Simulation summary

We ran r2SCAN+rVV10 on BaYAgS₃ (space group P2₁/m, monoclinic) and found that its avg. Bader charge (Ag) is 0.24 e, its avg. Bader charge (Ba) is 1.49 e, its avg. Bader charge (Y) is 2.02 e and its avg. Bader charge (S) is -1.25 e.
When Rb₂VCl₅ (space group Fmm2, orthorhombic) is calculated with r2SCAN+U+rVV10, the avg. Bader charge (Rb) is 0.88 e, the avg. Bader charge (V) is 1.73 e and the avg. Bader charge (Cl) is -0.70 e.
We ran r2SCAN+U on CrWO₄ (space group P2₁/c, monoclinic) and found that its avg. Bader charge (Cr) is 1.92 e, its avg. Bader charge (W) is 2.91 e and its avg. Bader charge (O) is -1.21 e.
When Ca₂Pd₅Ga₄ (space group Fmmm, orthorhombic) is calculated with r²SCAN, the avg. Bader charge (Ca) is 1.46 e, the avg. Bader charge (Pd) is -0.77 e and the avg. Bader charge (Ga) is 0.23 e.
We ran r²SCAN on EuMgF₄ (space group Cmcm, orthorhombic) and found that its avg. Bader charge (Eu) is 1.72 e, its avg. Bader charge (Mg) is 1.79 e and its avg. Bader charge (F) is -0.88 e.
We ran r²SCAN on DyCr₂Si₂ (space group I4/mmm, tetragonal) and found that its avg. Bader charge (Dy) is 1.56 e, its avg. Bader charge (Cr) is 0.44 e and its avg. Bader charge (Si) is -1.22 e.
We ran r2SCAN+U+rVV10 on CsMgVBr₆ (space group C2, monoclinic) and found that its avg. Bader charge (Cs) is 0.88 e, its avg. Bader charge (Mg) is 1.71 e, its avg. Bader charge (V) is 1.65 e and its avg. Bader charge (Br) is -0.71 e.
We ran r2SCAN+rVV10 on AgBiCl₄ (space group C2/c, monoclinic) and found that its avg. Bader charge (Ag) is 0.62 e, its avg. Bader charge (Bi) is 1.73 e and its avg. Bader charge (Cl) is -0.59 e.
We ran r²SCAN on Hf3Zr3MnTe2 (space group P-62m) and found that its avg. Bader charge (Hf) is 0.78 e, its avg. Bader charge (Zr) is 0.91 e, its avg. Bader charge (Mn) is -1.67 e and its avg. Bader charge (Te) is -1.70 e.
When CsTlRe2O8 (space group P-3m1) is calculated with r2SCAN+rVV10, the avg. Bader charge (Cs) is 0.92 e, the avg. Bader charge (Tl) is 0.90 e, the avg. Bader charge (Re) is 2.90 e and the avg. Bader charge (O) is -0.95 e.
We ran r²SCAN on CaYSn₆ (space group P4/mmm, tetragonal) and found that its avg. Bader charge (Ca) is 1.34 e, its avg. Bader charge (Y) is 1.56 e and its avg. Bader charge (Sn) is -0.48 e.
We ran r²SCAN on BaPdSn₂ (space group Cmcm, orthorhombic) and found that its avg. Bader charge (Ba) is 1.26 e, its avg. Bader charge (Pd) is -0.89 e and its avg. Bader charge (Sn) is -0.19 e.